With r2SCAN, we obtain for ZnBeSi2N4 (space group I-4) (at 300 K) an upper cut-off frequency enclosing 50% of the integrated spectral thermal conductivity κ(ω) of 100 cm⁻¹ and an upper cut-off frequency enclosing 90% of the integrated spectral thermal conductivity κ(ω) of 319 cm⁻¹.
With r²SCAN+U, we obtain for trigonal PtFeSbO₆ (space group P3̄1c) (at a temperature of 300 K) an upper cut-off frequency enclosing 50% of the integrated spectral thermal conductivity κ(ω) of 82 cm⁻¹ and an upper cut-off frequency enclosing 90% of the integrated spectral thermal conductivity κ(ω) of 213 cm⁻¹.
Calculations on tetragonal Bi₂YbO₄Cl (space group P4/mmm) (at a temperature of 300 K) with r2SCAN yield an upper cut-off frequency enclosing 50% of the integrated spectral thermal conductivity κ(ω) of 61 cm⁻¹ and an upper cut-off frequency enclosing 90% of the integrated spectral thermal conductivity κ(ω) of 314 cm⁻¹.
Calculations on trigonal Ba₂H₃Br (space group P3̄m1) (at a temperature of 300 K) with r2SCAN yield an upper cut-off frequency enclosing 50% of the integrated spectral thermal conductivity κ(ω) of 57 cm⁻¹ and an upper cut-off frequency enclosing 90% of the integrated spectral thermal conductivity κ(ω) of 95 cm⁻¹.
With r2SCAN, we obtain for fluorite-type CoSi₂ (space group Fm3̄m) (at a temperature of 600 K) an upper cut-off frequency enclosing 50% of the integrated spectral thermal conductivity κ(ω) of 137 cm⁻¹ and an upper cut-off frequency enclosing 90% of the integrated spectral thermal conductivity κ(ω) of 306 cm⁻¹.
Calculations on MnTa2O6 (space group P42/mnm) (at 600 K) with r²SCAN+U yield an upper cut-off frequency enclosing 50% of the integrated spectral thermal conductivity κ(ω) of 69 cm⁻¹ and an upper cut-off frequency enclosing 90% of the integrated spectral thermal conductivity κ(ω) of 264 cm⁻¹.
With r²SCAN+rVV10, we obtain for trigonal SnInSe (space group P3̄m1) (at a temperature of 600 K) an upper cut-off frequency enclosing 50% of the integrated spectral thermal conductivity κ(ω) of 34 cm⁻¹ and an upper cut-off frequency enclosing 90% of the integrated spectral thermal conductivity κ(ω) of 68 cm⁻¹.
With r2SCAN, we obtain for rhombohedral AlZnAsS (space group R3m) (at a temperature of 300 K) an upper cut-off frequency enclosing 50% of the integrated spectral thermal conductivity κ(ω) of 54 cm⁻¹ and an upper cut-off frequency enclosing 90% of the integrated spectral thermal conductivity κ(ω) of 114 cm⁻¹.
With r2SCAN, we obtain for LaCuMgSe3 (space group P21/m) (at 300 K) an upper cut-off frequency enclosing 50% of the integrated spectral thermal conductivity κ(ω) of 35 cm⁻¹ and an upper cut-off frequency enclosing 90% of the integrated spectral thermal conductivity κ(ω) of 119 cm⁻¹.
Calculations on Ra2ScO3F (space group I4mm) (at 300 K) with r2SCAN yield an upper cut-off frequency enclosing 50% of the integrated spectral thermal conductivity κ(ω) of 41 cm⁻¹ and an upper cut-off frequency enclosing 90% of the integrated spectral thermal conductivity κ(ω) of 302 cm⁻¹.
With r2SCAN, we obtain for orthorhombic RhScMgO₄ (space group Imma) (at a temperature of 300 K) an upper cut-off frequency enclosing 50% of the integrated spectral thermal conductivity κ(ω) of 78 cm⁻¹ and an upper cut-off frequency enclosing 90% of the integrated spectral thermal conductivity κ(ω) of 179 cm⁻¹.
With r2SCAN, we obtain for orthorhombic NpAgKS₃ (space group Cmcm) (at a temperature of 300 K) an upper cut-off frequency enclosing 50% of the integrated spectral thermal conductivity κ(ω) of 37 cm⁻¹ and an upper cut-off frequency enclosing 90% of the integrated spectral thermal conductivity κ(ω) of 95 cm⁻¹.